- magnesium manganese beryllium arsenide MgMn4Be10As10 (space group C2/m), temperature: 300: Boltzmann equation in r²SCAN (remark: without scattering by spins) average lattice thermal conductivity at 300 K (r2SCAN) 3.26 W/mK, minimum over directions of the lattice thermal conductivity κ_l at 300 K from r2SCAN Boltzmann transport 2.82 W/mK, r2SCAN Boltzmann-transport lattice thermal conductivity anisotropy (highest/lowest direction) at 300 K 1.27
- Rb4CuCdSnAs (space group Pmma): r²SCAN E_f -0.32 eV atom⁻¹
- scandium titanium nitride Sc3TiN4 (space group Cmmm): r²SCAN modulus of rigidity 183 GPa, modulus of elasticity in tension 436 GPa
- platinum telluride Pt8Te (space group I4/mmm): r²SCAN+rVV10 V/N 15.8 Å^3/atom
- cesium samarium cadmium telluride CsSmCdTe3 (space group Cmcm): r²SCAN+rVV10 (remark: 4f moments left out) total magnetic moment per atom 0.00 μB/atom
- hafnium titanium oxide Hf2TiO6 (space group Pca21): r²SCANh optical dielectric constant 4.87, lowest optical phonon frequency ω_opt(Γ) 60 cm^-1, maximum zone-center phonon frequency with LO-TO splitting 858 cm^-1
- InGeSiP (space group R3m): r²SCAN+rVV10 D_calc 4.42 g/cm³, cohesive energy per atom 3.91 eV atom⁻¹
- gold indium gallium telluride Au2InGaTe4 (space group I222), temperature: 600, bands: hse06, carriers: holes, doping: 19: phonons at Γ and the response to a field (r²SCAN) AMSET input static dielectric constant ε_0 10.6, effective polar-optical-phonon (POP) energy 19 meV
- HgZnSi2As3P (space group Pc): r²SCANh V/N 21.9 Å^3/atom
- magnesium nickel silicide MgNiSi (space group Pnma): r²SCAN total magnetic moment per atom 0.00 μB/atom
- intermetallic InSn3 (space group Pm-3m): r²SCAN+rVV10 ω_p,a 9.94 eV, b-axis plasma frequency 9.94 eV, c-axis plasma frequency 9.94 eV, maximum plasma frequency over all directions 9.94 eV
- Ba2SnO2S2 (space group I4/mmm): r²SCAN+rVV10, without spin-orbit coupling, over all directions electron effective mass m* 0.28 m₀